When an N dangling bond (backed by two Si) near the interface of nitrided SiO2 on Si0.75Ge0.25(110) strained to Si (0.3 Å into the amorphous SiO2 from interface 2, total charge 0, reaction: N-H → bare N + H on a nearby anion) is calculated with HSE06 hybrid DFT (remark: one path at one site in one model; not checked against measurements), the forward activation energy is 2.33 eV, the activation energy of the reverse reaction is 0.04 eV and the reaction energy, ΔE is 2.30 eV. When a Ge dangling bond (backed by two Si and one Ge) near the interface of SiO2 on relaxed Si0.25Ge0.75(001) (0.9 Å into the Si0.25Ge0.75 from interface 1, total charge 0, reaction: Ge-H → H in one of that atom's back bonds) is calculated with r2SCAN meta-GGA (remark: one path at one site in one model; the same calculation in HSE06 missed its lab check), the forward activation energy is 1.56 eV.